Computed values

Calculations on aqueous-phase scission of the indium–phosphorus bond in In(OH)₂(H₂O)-PH₂ (a molecular model for InP) by the OH⁻ ion (no explicit water beyond the model, etchant concentration 1 mol·L⁻¹, hydrolysis mechanism) with PBE0-D3(BJ)/SMD//B3LYP-D4 (remark: this method missed its lab check; in ωB97M-V/SMD it lies below a neighboring minimum, so is no barrier from that side; includes the metal's uptake of water; the metal may hold too few waters; with so few waters the separated reactants lie too high, so the etchant seems too reactive) yield a relative Gibbs energy of TS2 (hydrogen transfer, 25 °C, separated reactants as zero) of 11.6 kJ/mol.
Calculations on Geᵢ migration in molybdenum mononitride (Pnma) (b < c < a) with r2SCAN (remark: not checked against measurements; the perfect host can distort, which makes this less sure) yield an Em along [010] of 2.91 eV, an in-plane migration barrier, (100) plane of 2.95 eV, an upper limit on the migration energy for diffusion in all three dimensions of 3.37 eV, a highest saddle-point energy along the Ge diffusion path relative to bulk Ge of 10.35 eV, a relative energy of the true interstitial configuration, referenced to the most stable configuration with the atom on a host site of 1.82 eV and a diffusion barrier between interstitial sites, excluding paths that rest on a host atom's site of 3.35 eV.
With RPBE, we obtain for the vacancy–N complex (V_{Al}–Nᵢ) in tantalum trialuminide (I4/mmm) (vacancy at the 2b Wyckoff position of Al, Strukturbericht D0_22) (remark: not checked against measurements) a relative formation energy of N (most stable site = 0) under extreme Al-rich conditions, at which a native defect forms at no energy cost of 1.95 eV, a relative formation energy of N (most stable site = 0) under extreme Ta-rich conditions, at which a native defect forms at no energy cost of 0.04 eV and a formation energy relative to the most stable N site, at the midpoint of the chemical potential range of 0.61 eV.
With PBEsol on HSE06 geometries, we obtain for Ca incorporated on the Sn sublattice (Ca_{Sn}) in rutile tin dioxide (charge -1, spin 1/2, about Cs symmetry, nucleus: O with 2 Sn at 2.12 to 2.14 Å and 1 Ca at 2.37 Å, with the most spin) an isotropic hyperfine parameter a for ¹⁷O of -17.1 MHz, an electron–nuclear dipolar coupling constant T for ¹⁷O (A∥ = A_iso + 2T) of -69.1 MHz, an oxygen-17 quadrupole coupling constant (QCC) of -4.87 MHz and an atomic spin population (Voronoi partitioning) of 0.485 electrons.
With LAK on r2SCAN geometries, we obtain for a Zn atom (bonded to 4 O at 1.87 to 2.09 Å) in In-Zn-O in the amorphous phase (In:Zn at. ratio 1:3) (melt-quench model no. 6, without defects) (remark: such values missed their lab check; a learned potential made the glass) a nuclear quadrupole coupling constant C_Q of ⁶⁷Zn of -22.9 MHz.
Calculations on the band of the rock of CH3 bonded to Si (mixed with the antisymmetric Si-C stretch of CH3 bonded to Si; the 2nd highest in wavenumber of 3 such; 2 modes per cell) at the reacting site before the step O-SiMe3* + ZrCl4 → O-ZrCl3* + SiMe3Cl (earlier: SiMe3(NMe2) binds at O-H and loses NMe2 as HNMe2) on α-cristobalite SiO₂(101) with a single-silanol density of 4.9 nm⁻² (cell area 1.6 nm²) with rev-vdW-DF2 (remark: such values missed their lab check in r2SCAN+rVV10) yield an intensity-weighted average harmonic wavenumber of 748 cm⁻¹.
With rev-vdW-DF2, we obtain for the reaction Hf(NH2)F4* → Hf(NH2)F3* + F* on Hf/N-terminated HfN(100) a breaking Hf-F bond distance at the TS of 3.30 Å, a magnitude of the imaginary vibrational wavenumber at the saddle point, slab kept rigid of 116 cm⁻¹, a total net Bader charge of the adsorbed species in the TS geometry of -1.34 e and a zero-point energy contribution to the forward activation barrier of -0.01 eV.
Calculations on an O atom (bonded to 3 In and 1 Zn at 2.02 to 2.34 Å) in In-Zn-O in the amorphous phase (In:Zn at. ratio 2:1) (melt-quench model no. 6, without defects) with r2SCAN with semicore states (remark: such values missed their lab check; a learned potential made the glass) yield an oxygen-17 quadrupolar coupling C_Q of 4.99 MHz.
Calculations on a neutral N atom on Si's site in Cl-passivated Si(110) (1.25 nm² surface cell) with r2SCAN+rVV10 (remark: includes a rearrangement of the surface; includes the strain of a crowded layer) yield an average nitrogen–host bond length (nitrogen in the second atomic layer) of 1.99 Å, a ⟨d(N–host)⟩ for N in atomic layer 3 of 2.00 Å and a mean length of the N atom's bonds to the host in the fourth atomic layer of 1.85 Å.
Calculations on the reaction Ru(EtCp)2* + H* → Ru(EtCp)* + EtCpH* on Ru(10-15) precovered with 11.8 H per nm² (1.69 nm² cell, EtCpH: 1-ethylcyclopentadiene) with RPBE//rev-vdW-DF2 (remark: an adsorbate's ring lies on the surface, and has nearly left its metal; an adsorbed state may be short-lived; the barrier may be too low, as DFT didn't follow the whole path; DFT didn't follow the whole path) yield an activation barrier with respect to the separately adsorbed reactants of 1.13 eV.
Calculations on the O–Hf complex (Oᵢ–Hf_{La}) in hexagonal lanthanum oxide (charge -1, C3 but nearly C3v symmetry, local vibrational mode: the 3rd highest of 4, mostly of atoms other than the defect's O, 2-fold degenerate) with HSE06 at r2SCAN's lattice (remark: its lab check passed, but had no case like this; the structure may be metastable in r2SCAN; may lie within the host's longitudinal optical band) yield a mode frequency (harmonic) of 562 cm⁻¹.
Calculations on the rupture of the Si–N bond of Si(OH)F₂-NHSiH₃ (a molecular model of silicon nitride) by the HF₂⁻ anion together with the NH₄⁺ cation in water (associative reaction path, 1 M etchant as a preformed complex, 3 added explicit waters) with r2SCAN-D4/SMD//B3LYP-D4 (remark: this method missed its lab check; the change with temperature is unreliable; ωB97M-V's Si-N barriers are far below those from measured etch rates) yield a log10 of the Eyring rate constant per bond (s⁻¹) at 80 °C and 1 M preassociated etchant of 7.4.